Calculated properties

Compound & System & Theory & Remark & Result \\
\hline
C in place of Si at the interface of TiSi(101) on Si(001) & 1.69×10¹⁴ per cm² & DFT-r2SCAN & another sort of site lies lower; a lone dopant may differ; an idealized interface; this method failed its lab check & n-type Schottky barrier height 0.47 eV; p-type SBH 0.31 eV \\
orthorhombic Ti$_3$B$_4$(001) deposited on tetragonal Ta$_2$Ni(110) & - & r2SCAN+rVV10 & - & interface separation energy 3.81 J/m²; shortest film–substrate distance 2.52 Å; ΔΦ (film relative to the substrate) 0.03 eV \\
Fm-3m ZrN(100) on I41/amd ZrSiO4(110) & - & r2SCAN+rVV10 & - & shortest film–substrate distance 2.20 Å; dipole-induced potential shift at the interface -1.88 eV \\
Ba$_{0.9}$Al$_{0.1}$O$_{1.05}$ on 4H-SiC & - & r2SCAN with hybrid band edges & a learned potential made the glass; this method failed a lab check: barrier for electrons & conduction band discontinuity (insulator minus the semiconductor) -0.175 eV \\